{"compound": "ordered Hf0.5Ti2.5N2", "space_group": "C2/m", "method": "r²SCAN", "formation energy per atom [eV atom⁻¹]": -1.60}